{"formula": "corundum (Al2O3)", "case": "vacancy on the O sublattice, charge +1, spin 1/2, about C2 symmetry, nucleus: Al with 5 O at 1.79 to 1.96 Å, 2.94 Å from the atom with the most spin, mean of 2 alike", "xc": "PBEsol on HSE06 geometries", "quadrupole coupling eQVzz/h of ²⁷Al [MHz]": 4.97, "net spin on the atom (in its Voronoi cell) [electrons]": 0.107}
{"formula": "clean TiN(100) surface", "case": "reaction Ru(tmm)(CO)3 → Ru(tmm)(CO)2* + CO* (Ru(tmm)(CO)3 = tricarbonyl(trimethylenemethane)ruthenium) at a full inhibitor layer of benzenethiol (bound by PhSH → C6H5S* + ½ H2; 2.8 per nm²), less one molecule per cell,, 1.78 nm² periodic slab, gas held at 10 Pa", "xc": "transition-state theory on r2SCAN+rVV10", "remark": "not checked against measurements; a spectator ligand has slipped on or left its metal; an unconfirmed saddle; its electronic state is in doubt; with estimated vibrations", "Arrhenius activation energy of the reaction from the adsorbed state (250 °C) [eV]": 1.57, "log10 of the prefactor of the reaction from the adsorbed state in s⁻¹ (250 °C)": 13.1, "log10 of the rate constant of the reaction from the adsorbed state in s⁻¹ (250 °C)": -2.0, "log10 of the forward rate per site in s⁻¹, ignoring the reverse reaction (250 °C)": -7.1}
{"formula": "an isolated pair of neutral Rb and Sb atoms", "case": "lowest electronic state found, spin-unrestricted", "xc": "scalar-relativistic r2SCAN", "expectation value of S² (1.3 Å apart)": 0.00, "expectation value of S² (1.4 Å apart)": 0.00, "expectation value of S² (1.5 Å apart)": 0.00, "expectation value of S² (1.6 Å apart)": 0.00, "expectation value of S² (1.8 Å apart)": 0.00, "expectation value of S² (2 Å apart)": 0.00}
{"formula": "single Mo adatom on Mo(110) with C preadsorbed at 8.9 × 10¹⁴ atoms/cm²", "case": "supercell area of 1.12 nm²", "xc": "rev-vdW-DF2", "remark": "the surface itself rearranges; the layer rearranges into a lower form than its reference; may include a further rebuilding of the surface", "net Bader charge on the adsorbate [e]": 0.69, "work function change on adsorption [eV]": -0.47, "highest harmonic wavenumber of the adsorbate [cm-1]": 252}
{"formula": "glassy InGaZnO4", "case": "O atom (bonded to 2 In and 1 Ga; 3.28 Å from the defect) at an O vacancy holding two H (charge 0; as two H on metals; the missing O was bonded to 2 In, 1 Ga and 1 Zn; nearest metals In at 2.1 Å, Zn at 2.2 Å, Ga at 2.3 Å, In at 2.6 Å and Zn at 3.0 Å)", "xc": "r²SCAN", "remark": "not checked against measurements; a learned potential made the glass; with the core hole its sign may differ", "initial-state O 1s binding-energy shift (relative to its element's mean in the defect-free film) [eV]": 0.24, "initial-state O 1s binding-energy shift (relative to the same atom without the defect) [eV]": 0.12}
{"formula": "β-Si3N4", "sg": "P63/m", "case": "Mg on Si's site, net spin 1 μB at charge -1 and 0 μB at charge -2", "xc": "HSE06", "remark": "such energies were too low in their lab check", "vertical emission energy if radiative (electron capture at charge -1) [eV]": 3.45, "vertical photoionization energy (electron release from charge -2) [eV]": 5.12, "vertical emission energy if radiative (hole capture at charge -2) [eV]": 0.65, "vertical photoionization energy (hole release from charge -1) [eV]": 2.32}
{"formula": "Ni5Al3 intermetallic", "sg": "Cmmm", "case": "a < b setting", "xc": "r²SCAN", "remark": "not checked against measurements", "share of the Fermi surface area (open sheets) [%]": 100}
{"formula": "a free-standing (101) film of 6 cation layers cut from rutile (P42/mnm) GeO2", "case": "2×1 cell, with 2 HCl taken up on each face per 46 Å² cell", "xc": "PBEsol on r2SCAN+rVV10 geometries", "remark": "not checked against measurements", "surface energy (mean of both faces, relative to the crystal and free HCl at 0 K) [J/m2]": 0.59, "energy relative to the bulk rutile (P42/mnm) phase and free HCl at 0 K [meV per cation]": 141.4, "energy change from the bare film (per HCl taken up, negative if favorable) [eV]": -1.475}
{"formula": "InN (indium nitride)", "sg": "P6_3mc", "case": "embedded four-layer slab with cubic stacking on (0001), both interfaces combined", "xc": "HSE06 on r2SCAN geometries", "remark": "not checked against measurements", "fault energy [mJ/m²]": 203}
{"formula": "NbAs", "sg": "I41md", "case": "free-standing 1.18 nm thick (001) film, 8 atomic layers, unlike faces with the top one Nb-terminated, with 8.3 F atoms/nm² adsorbed in an ordered layer on the top face, 300 K, current along the more conductive in-plane <100> axis", "xc": "r²SCAN", "remark": "not checked against measurements", "ballistic conductance per width (Fermi level shifted by -0.2 eV) [G₀/nm]": 8.90, "ballistic conductance per width (Fermi level shifted by -0.1 eV) [G₀/nm]": 8.51, "ballistic conductance per width (Fermi level shifted by +0.1 eV) [G₀/nm]": 5.91, "ballistic conductance per width (Fermi level shifted by +0.2 eV) [G₀/nm]": 3.79}
{"formula": "monoclinic HfO2", "sg": "P2_1/c", "case": "Se-for-O substitution, O site surrounded by 3 Hf atoms averaging 2.08 Å away, m_tot(q = +6) = 0 μB, m_tot(q = +5) = 1 μB, q = +5 not in its ground-state configuration", "xc": "HISS", "remark": "it has rearranged away from the named sites; one charge is never the lowest (negative U); an unsure charge correction; such barriers missed their lab check, and real ones can be far lower", "Marcus capture barrier (electron capture at charge +6) [eV]": 0.60}
{"formula": "the gas-phase dissociation IrCp(CO)(NMe3) → IrCp(CO) + NMe3", "xc": "PBE0-D3(BJ)//ωB97X-D3(BJ)", "remark": "not checked against measurements; a ground state's spin is unsure", "bond dissociation energy at 0 K [eV]": 1.67}
{"formula": "GaP (gallium phosphide)", "case": "vacancy on the Ga sublattice, charge 0, spin 3/2, about Td symmetry, nucleus: Ga with 4 P at 2.36 to 2.38 Å, 2.36 Å from the atom with the most spin, mean of 12 alike", "xc": "r2SCAN on HSE06 geometries", "remark": "the isotropic part lacks core polarization; in a test radical the isotropic part was over 25% off the all-electron value", "isotropic ⁶⁹Ga hyperfine coupling a [MHz]": -9.31, "axial ⁶⁹Ga hyperfine coupling b (A∥ = a + 2b) [MHz]": 1.51}
{"formula": "O_i in a-In-Ga-Zn-O (In:Ga:Zn = 2:1:1)", "case": "at a site where it rests at charge 0 as a peroxide ion, with O bonded to In at 2.25 Å, In at 2.30 Å, In at 2.63 Å, and O bonded to In at 2.18 Å, In at 2.29 Å, In at 2.30 Å, Fermi level at the conduction band minimum, against ½O2", "xc": "HISS", "remark": "a learned potential made the glass; not checked against measurements, and a related check on crystals missed; a single hole may be bound too weakly; one site in one model; includes a lasting rearrangement of the glass", "formation energy (charge -1) [eV]": 0.36}
{"formula": "wurtzite-structure GaN with 41.7% of its cation sites occupied by In", "case": "zero stress, single Ga28In20N48 SQS, monodomain state", "xc": "PBEsol", "remark": "not checked against measurements", "elastic constant C11 [GPa]": 275, "elastic constant C12 [GPa]": 117, "elastic constant C13 [GPa]": 93, "elastic constant C33 [GPa]": 299, "elastic constant C44 [GPa]": 69}
{"formula": "C atom adsorbed on the Al/Rh-terminated (110) surface of RhAl", "xc": "rev-vdW-DF2", "remark": "this method missed its lab check", "formation energy (against CH4(g) and H2(g)) [eV]": 2.84}
{"formula": "Si3N4 on (001) silicon", "case": "Si atom (bonded to 1 H at 1.61 Å and 3 Si at 2.32 to 2.34 Å; bonded to the added H; 9.1 Å into the Si from the interface) at interstitial H (charge +1; 8.3 Å into the Si from the interface) in a stack", "xc": "HSE06 ΔSCF", "remark": "atoms' shifts narrowly missed their lab check; one small model of the interface; the frozen core made Si's shifts 12% too large in test molecules", "core-level Si 2p binding-energy shift (relative to the same atom without the defect) [eV]": 1.08}
{"formula": "CuAl2 intermetallic", "sg": "I4/mcm", "case": "interstitial P atom, P2 partial pressure of 1 bar, provided no compound precipitates", "xc": "RPBE on rescaled r2SCAN geometries", "remark": "not checked against measurements", "log10 of the solubility in P atoms per host atom (100 °C)": -7.6, "log10 of the solubility in P atoms per host atom (400 °C)": -6.2, "log10 of the solubility in P atoms per host atom (800 °C)": -5.4}
{"formula": "Co(CO)3(NO) adsorbate on a bare germanium (100) substrate, p(2×2) buckled-dimer surface", "case": "molecular adsorbate, areal density 0.78 nm⁻²", "xc": "r2SCAN+rVV10", "shortest bond from adsorbate Co to surface Ge [Å]": 2.44, "shortest bond from adsorbate N to surface Ge [Å]": 2.04, "largest change in Co-N bond length on adsorption [Å]": 0.250, "largest change in N-O bond length on adsorption [Å]": 0.056, "largest change in Co-C bond length on adsorption [Å]": -0.019}
{"formula": "bare Cu(111) vs. methylated a-SiO2 as a SiOCH model (2.8 nm⁻² Si-CH3, 1.4 nm⁻² OH)", "case": "initial uptake of tricarbonyl(2,3-dimethylbutadiene)ruthenium after the inhibitor 3-hexyne (100 Pa; a layer with a one-molecule gap in each cell wherever it stays), precursor pressure of 10 Pa", "xc": "transition-state theory on rev-vdW-DF2//r2SCAN+rVV10 (no better than guessing on published processes)", "remark": "this method missed its lab check on sticking probabilities; first steps on ideal surfaces, not a film's selectivity; one patch of a glass that a learned potential made; the limits are for a further step that takes 1 s or no time; the slab may have a lower form; this approach missed its lab check on selectivity; uptake on Cu(111) is rough; uptake on SiOCH may be too low", "lower limit of log10 of the uptake rate on Cu(111) over that on SiOCH (250 °C)": -2.6, "upper limit of log10 of the uptake rate on Cu(111) over that on SiOCH (250 °C)": 2.1}
{"formula": "clean RuAl(110) surface", "case": "Cl atom (in Cl3W; bonded to W, and to Ru of the surface) of reacted WCl5 (split into Cl3W (on Al and Ru) and 2 × Cl (on Al and Ru)), surface coverage 1.00 nm⁻²", "xc": "r2SCAN ΔSCF on r2SCAN+rVV10 geometries", "remark": "its lab check passed, but had no case like this; other products may be lower", "core-level Cl 2p3/2 binding energy (from the Fermi level, calibrated to one measured line) [eV]": 198.67}
{"formula": "α-quartz SiO2", "sg": "P3221", "case": "interstitial F next to interstitial H, charge -1, spin 1/2, about C1 symmetry, nucleus: Si with 4 O at 1.66 to 1.72 Å and 1 F at 1.70 Å, 2.18 Å from the atom with the most spin", "xc": "HSE06", "remark": "this charge is never the stable one", "net spin on the atom (in its Voronoi cell) [electrons]": 0.002, "net s spin on the atom (in its PAW sphere) [electrons]": -0.002, "net p spin on the atom (in its PAW sphere) [electrons]": -0.002, "net d spin on the atom (in its PAW sphere) [electrons]": 0.002}
{"formula": "wurtzite-structure GaN with 16.7% of its cation sites occupied by Er", "case": "σ = 0, single SQS configuration, Ga40Er8N48", "xc": "HSE06", "remark": "not checked against measurements", "longitudinal sound speed along c at open circuit [km/s]": 6.70}
{"formula": "pair of neutral Li and B atoms in vacuum", "case": "lowest-lying state found, unrestricted orbitals", "xc": "scalar-relativistic r2SCAN", "expectation value of S² (0.6 Å apart)": 2.02, "expectation value of S² (0.7 Å apart)": 2.03, "expectation value of S² (0.8 Å apart)": 2.04, "expectation value of S² (0.9 Å apart)": 2.06, "expectation value of S² (1 Å apart)": 2.07, "expectation value of S² (1.1 Å apart)": 2.08}
{"formula": "non-crystalline In-Ga oxide of metal composition In:Ga = 2:1", "case": "O atom (bonded to 4 In; 2.66 Å from the defect) at interstitial H (charge -1; as a hydroxyl; nearest metals In at 2.4 Å, In at 2.6 Å, In at 2.7 Å, In at 2.8 Å and Ga at 3.1 Å)", "xc": "r²SCAN", "remark": "such values missed their lab check; a learned potential made the glass; metals trap two of the electrons, and in HSE06 such forms are almost never as stable as charge +1; the sign means little, as η is near 1", "quadrupole coupling C_Q of ¹⁷O [MHz]": -2.65, "field-gradient asymmetry η": 0.95}
{"formula": "amorphous Ta2O5 with 4.7 OH per nm²", "case": "tricarbonyl(trimethylenemethane)ruthenium adsorbed on a full inhibitor layer of ethanol (bound by EtOH + OH* → C2H5O* + H2O; 4.7 per nm²), less one molecule per cell,, 1.27 nm² cell", "xc": "transition-state theory on ωB97M-V//r2SCAN+rVV10", "remark": "not checked against measurements; one patch of a glass that a learned potential made; the slab has a lower form; with estimated vibrations", "Arrhenius activation energy of molecular desorption (250 °C) [eV]": 0.60, "log10 of the rate constant of molecular desorption in s⁻¹ (150 °C)": 10.3, "log10 of the rate constant of molecular desorption in s⁻¹ (250 °C)": 11.7, "log10 of the rate constant of molecular desorption in s⁻¹ (350 °C)": 12.7}
{"formula": "non-crystalline Ga-Zn oxide of metal composition Ga:Zn = 2:1", "case": "O atom (bonded to 3 Ga at 1.83 to 1.93 Å), defect-free, melt-quenched sample 2", "xc": "LAK on r2SCAN geometries", "remark": "such values missed their lab check; a learned potential made the glass", "quadrupole coupling C_Q of ¹⁷O [MHz]": 3.38}
{"formula": "GaAs (gallium arsenide)", "case": "Cl-for-As substitution, charge +1, spin 1/2, about C3v symmetry, nucleus: Ga with 3 As at 2.45 to 2.46 Å, with the most spin", "xc": "DD-PBE0 on HSE06 geometries", "remark": "this charge is never the stable one; the isotropic part lacks core polarization", "isotropic ⁶⁹Ga hyperfine coupling a [MHz]": 1890, "axial ⁶⁹Ga hyperfine coupling b (A∥ = a + 2b) [MHz]": 67.7}
{"formula": "heterogeneous reaction Ni(PF3)4(gas) + Si2H6(gas) → NiSi2(solid) + 4 PF3(gas) + 3 H2(gas)", "xc": "r2SCAN+rVV10//rev-vdW-DF2", "remark": "this method missed its lab check, putting depositions too far uphill", "electronic reaction energy [eV]": 1.09, "reaction free energy with each gas at 1 bar (200 °C) [eV]": -2.41, "reaction free energy with each gas at 1 bar (300 °C) [eV]": -3.06, "reaction free energy with each gas at 1 bar (400 °C) [eV]": -3.71}
{"formula": "hydrogen-covered Si(001)-(2×1) surface, apart from the reaction site, with one gallium atom in the nearest equivalent top-layer site that has no bond to the reaction site", "case": "reaction Cl* + H* → HCl(g) (recombinative desorption) at neighbouring atoms of two dimers in one row (Si-Cl and Si-H), no hydrogen adsorbed on gallium, 2.36 nm^2 supercell", "xc": "HSE06-D3(BJ)//r2SCAN+rVV10", "remark": "not checked against measurements", "reaction energy (to the separated products) [eV]": 3.15}
{"formula": "unsupported 6-cation-layer Hf0.5Zr0.5O2 (010) slab cleaved from the antipolar Pbca phase", "case": "bare slab biaxially strained by -1.5%, Hf and Zr on alternating cation planes, indices based on a 10.0 × 5.2 × 5.1 Å unit cell", "xc": "r2SCAN+rVV10", "remark": "not checked against measurements", "surface energy (mean of both faces, relative to the equally strained crystal) [J/m2]": 2.17, "energy relative to the bulk monoclinic (P21/c) phase without strain [meV per cation]": 597.9, "energy of the equally strained crystal that it was cut from relative to the bulk monoclinic (P21/c) phase without strain [meV per cation]": 40.8, "magnitude of the difference between its faces' vacuum levels [eV]": 0.21}
{"formula": "the reaction PH3* → PH2* + H* on Ru/Si-terminated CsCl-type RuSi(110)", "xc": "RPBE//rev-vdW-DF2", "remark": "the saddle is mainly another motion than the bond's breaking", "activation barrier from the adsorbed reactant [eV]": 0.36, "energy of the transition state relative to the gas-phase reactant [eV]": -0.56}